Calculated properties

Compound & Space group & System & Theory & Remark & Result \\
\hline
InGaZnO4 in the amorphous state & - & random O atom, defect-free & LAK with a full core hole on r²SCAN geometries & such values missed their lab check; a learned potential made the glass & average O K-edge XAS onset for the 3 atoms with 2 In and 2 Zn nearest neighbors (σ_abs = 0.25 Mb, 1 eV broadening, calibrated against the measured peak of ZnO) 531.72 eV; average O K-edge XAS onset for the 3 atoms with 3 In and 1 Ga nearest neighbors (σ_abs = 0.25 Mb, 1 eV broadening, calibrated against the measured peak of ZnO) 532.16 eV; average O K-edge XAS onset for the 5 atoms with 3 In and 1 Zn nearest neighbors (σ_abs = 0.25 Mb, 1 eV broadening, calibrated against the measured peak of ZnO) 531.72 eV; average O K-edge XAS onset for the 5 atoms with 1 In and 2 Ga nearest neighbors (σ_abs = 0.25 Mb, 1 eV broadening, calibrated against the measured peak of ZnO) 532.32 eV; O K-edge onset for O bonded to 1 In + 2 Ga + 1 Zn (σ = 0.25 Mb, 1 eV broadening, calibrated to expt. ZnO peak, avg. of 3 sites) 532.69 eV; O K-edge onset for O bonded to 1 In + 1 Ga + 1 Zn (σ = 0.25 Mb, 1 eV broadening, calibrated to expt. ZnO peak, avg. of 11 sites) 531.80 eV \\
gaseous P(NHMe)3 & - & - & PBE0-D3(BJ) & - & electric dipole moment 1.41 D; HOMO level -5.85 eV; calculated ΔE_HOMO-LUMO 5.63 eV; zero-point vibrational energy 435.5 kJ mol⁻¹; standard entropy S° at 298 K 416 J/(mol K); harmonic wavenumber of the most intense infrared absorption 1127 1/cm \\
reaction Rh(C2H4)2(acac)(g) + 3/4 CH3OH(g) → Rh(s) + 2 C2H4(g) + 3/2 C2H2(g) + 11/4 CO(g) + 7/2 H2(g) & - & acac: acetylacetonate & RPBE//rev-vdW-DF2 & this method missed its lab check, putting depositions too far uphill & electronic energy of reaction 6.89 eV; ΔrG at 200 °C, pi = 1 bar for every gas 0.25 eV; ΔrG at 300 °C, pi = 1 bar for every gas -0.90 eV; ΔrG at 400 °C, pi = 1 bar for every gas -2.05 eV \\
1T-HfS2 & P-3m1 & Nb(Hf) center & DD-RSH-CAM & this method missed its lab check on levels & E_ZPL (hole capture, initial charge 0) 1.09 eV; lattice reorganization energy λ (h⁺ capture, initial q = 0) 0.34 eV; average phonon energy for hole capture in charge state 0 36 meV; lower bound on the electron–phonon coupling strength (Huang–Rhys S) for hole capture at defect charge 0 9.4; classical NMP hole-capture barrier (initial charge state 0) 0.42 eV; free-to-bound emission peak (radiative hole capture, initial q = 0) 0.75 eV \\